When Nd/Al co-doped BaTiO3 perovskite (1 Nd replacing Ba and 1 Al replacing Ti per 8 f.u.) (one quasi-random cell, stress-free, space group R3m, pseudocubic axes a ≤ b ≤ c) is calculated with DFT (PBEsol) (remark: not checked against measurements; includes local shifts around the defects), the mean polar displacement of Ti along a is 0.063 Å, the mean polar displacement of Ti along b is 0.063 Å and the mean polar displacement of Ti along c is 0.063 Å.
When rutile-type TiO2 with 2 Sc and 1 W substituted on the Ti sublattice per 16-formula-unit cell (lowest arrangement found, stress-free, space group Cm, the ideal rutile cell's axes a ≤ b) is calculated with DFT (PBEsol) (remark: not checked against measurements; the rutile cell can't hold a distortion that may lower it; functionals disagree on how polar it is; undoped rutile TiO2 comes out much too soft; includes local shifts around the defects), the mean polar displacement of Ti along a is 0.017 Å, the mean polar displacement of Ti along b is 0.017 Å, the mean polar displacement of Ti along c is 0.062 Å and the ionic polarization from formal charges is 12.0 μC/cm².
When a rutile TiO2 supercell (16 formula units) with 1 Ce substituting for Ti (stress-free, space group Cm, the ideal rutile cell's axes a ≤ b) is calculated with r2SCAN+rVV10 (remark: not checked against measurements; the rutile cell can't hold a distortion that may lower it; functionals disagree on how polar it is; undoped rutile TiO2 comes out much too soft; includes local shifts around the defects), the mean polar displacement of Ti along a is 0.015 Å, the mean polar displacement of Ti along b is 0.027 Å and the mean polar displacement of Ti along c is 0.000 Å.
We ran r2SCAN+rVV10 on rutile TiO2 with 1 In for Ti and 1 interstitial Li in 16 formula units (lowest arrangement found, stress-free, space group P1, the ideal rutile cell's axes a ≤ b) (remark: not checked against measurements; the rutile cell can't hold a distortion that may lower it; undoped rutile TiO2 comes out much too soft; includes local shifts around the defects) and found that its mean polar displacement of Ti along a is 0.013 Å, its mean polar displacement of Ti along b is 0.023 Å, its mean polar displacement of Ti along c is 0.016 Å and its ionic polarization from formal charges is 5.1 μC/cm².
When rutile TiO2 with 1 W for Ti and 2 N for O in 16 formula units (lowest arrangement found, stress-free, space group Fmm2, the ideal rutile cell's axes a ≤ b) is calculated with r2SCAN+rVV10 (remark: not checked against measurements; undoped rutile TiO2 comes out much too soft; includes local shifts around the defects), the mean polar displacement of Ti along a is 0.000 Å, the mean polar displacement of Ti along b is 0.000 Å and the mean polar displacement of Ti along c is 0.049 Å.
We ran DFT (PBEsol) on a rutile cell of 16 TiO2 formula units with substitution of 1 La for Ti and 1 Cl for O (lowest arrangement found, stress-free, space group Cm, the ideal rutile cell's axes a ≤ b) (remark: not checked against measurements; the rutile cell can't hold a distortion that may lower it; functionals disagree on whether it's polar; its symmetry isn't settled; undoped rutile TiO2 comes out much too soft; includes local shifts around the defects) and found that its mean polar displacement of Ti along a is 0.092 Å, its mean polar displacement of Ti along b is 0.092 Å and its mean polar displacement of Ti along c is 0.012 Å.
We ran DFT (PBEsol) on an anatase TiO2 supercell of 16 formula units with 1 Al and 1 V substituting for Ti (lowest arrangement found, stress-free, space group Pm, the ideal anatase cell's axes a ≤ b) (remark: not checked against measurements; includes local shifts around the defects) and found that its mean polar displacement of Ti along a is 0.000 Å, its mean polar displacement of Ti along b is 0.006 Å and its mean polar displacement of Ti along c is 0.000 Å.
When a rutile cell of 16 TiO2 formula units with substitution of 1 Dy for Ti and 1 F for O (lowest arrangement found, stress-free, space group Cm, the ideal rutile cell's axes a ≤ b) is calculated with DFT (PBEsol) (remark: not checked against measurements; the rutile cell can't hold a distortion that may lower it; undoped rutile TiO2 comes out much too soft; includes local shifts around the defects), the mean polar displacement of Ti along a is 0.034 Å, the mean polar displacement of Ti along b is 0.033 Å and the mean polar displacement of Ti along c is 0.000 Å.
When perovskite SrTiO3 with 1 Na for Sr and 1 Ta for Ti in 8 formula units (one quasi-random cell, stress-free, space group Cm, pseudocubic axes a ≤ b ≤ c) is calculated with r2SCAN+rVV10 (remark: not checked against measurements; omits the quantum motion that keeps real SrTiO3 non-polar; includes local shifts around the defects), the mean polar displacement of Ti along a is 0.056 Å, the mean polar displacement of Ti along b is 0.057 Å and the mean polar displacement of Ti along c is 0.057 Å.
We ran DFT (PBEsol) on a (001) superlattice composed of the perovskites SrTiO3 and SrZrO3 (3 and 1 cation planes in turn, stress-free, space group Pc, pseudocubic axes a ≤ b) (remark: not checked against measurements; omits the quantum motion that keeps real SrTiO3 non-polar) and found that its mean polar displacement of Ti along a is 0.094 Å, its mean polar displacement of Ti along b is 0.094 Å and its mean polar displacement of Ti along c is 0.009 Å.